| crystal | case | theory | remark | log10 of the equilibrium fractional coverage by the intact molecule, ignoring reactions (250 °C) |
|---|---|---|---|---|
| a-SiO2 slab with 4.1 surface OH per nm² | GaCl3 adsorbed on a full inhibitor layer of (dimethylamino)trimethylsilane (bound by SiMe3(NMe2) + H* → SiC3H9* + C2H7N; 2.8 per nm²), less one molecule per cell,, 1.45 nm² supercell, gas pressure 10 Pa | transition-state theory on ωB97M-V//r²SCAN+rVV10 | not checked against measurements; one patch of a glass that a learned potential made; the slab has a lower form; with estimated vibrations | -2.8 |